Calculated properties

(102)-oriented orthorhombic Bi$_4$O$_4$Se$_3$ surface [Amm2]; r2SCAN+rVV10; E$_{surf}$ 0.6 J/m^2
(011)-oriented orthorhombic Zn$_2$Sn$_2$SbP$_3$ surface [P222$_1$]; DFT (r2SCAN); E$_{surf}$ 0.7 J/m^2
(010)-oriented orthorhombic Hf$_2$ZnN surface [Cmcm]; DFT (r2SCAN); E$_{surf}$ 1.7 J/m^2
ScSb3S6 [R-3], (11-20) surface; r2SCAN+rVV10; E$_{surf}$ 0.2 J/m^2
(111)-oriented monoclinic Sr$_2$La$_2$Cr$_3$SbO$_{12}$ surface [C2/m]; DFT (r2SCAN); E$_{surf}$ 1.5 J/m^2
(010)-oriented orthorhombic Sc$_3$ZrN$_4$ surface [Cmmm]; DFT (r2SCAN); E$_{surf}$ 1.5 J/m^2
(011)-oriented orthorhombic CsYCdSe$_3$ surface [Cmcm]; r2SCAN+rVV10; E$_{surf}$ 0.5 J/m^2
(110)-oriented monoclinic CuGaSeS surface [Cc]; DFT (r2SCAN); E$_{surf}$ 0.5 J/m^2
α-GeSe [Pnma], (201) surface; r2SCAN+rVV10; E$_{surf}$ 0.3 J/m^2
(012)-oriented orthorhombic La$_3$Mg$_7$Tl$_4$ surface [Immm]; DFT (r2SCAN); E$_{surf}$ 0.8 J/m^2
(001)-oriented monoclinic Ag$_2$HgSiTe$_3$Se surface [Cm]; r2SCAN+rVV10; E$_{surf}$ 0.3 J/m^2
(11$\bar{2}$0)-oriented rhombohedral Bi$_3$Sb surface [R3m]; r2SCAN+rVV10 (remark: perhaps lowered by a distortion); E$_{surf}$ 0.6 J/m^2
(110)-oriented orthorhombic WReCoB$_2$ surface [Imm2], without spin polarization; DFT (r2SCAN); E$_{surf}$ 3.2 J/m^2
(11$\bar{2}$0)-oriented trigonal Mg$_2$SiO$_4$ surface [P$\bar{3}$m1]; DFT (r2SCAN); E$_{surf}$ 1.6 J/m^2
(10$\bar{1}$1)-oriented hexagonal AlHf$_3$N$_2$ surface [P6$_3$/mmc]; DFT (r2SCAN); E$_{surf}$ 2.0 J/m^2
(110)-oriented orthorhombic Mg$_2$CdZn$_2$Se$_5$ surface [Imm2]; r2SCAN+rVV10; E$_{surf}$ 0.8 J/m^2